DFT results

When a single sodium adatom on a bare InAs(110) surface is calculated with r2SCAN+rVV10, the distance to the nearest As atom (at its lowest site) is 2.96 Å, the height above the clean surface's outermost atom (at its lowest site) is 1.02 Å, the Bader charge (at its lowest site) is 0.83 e and the magnitude of its Hirshfeld spin moment (at its lowest site) is 0.14 μB.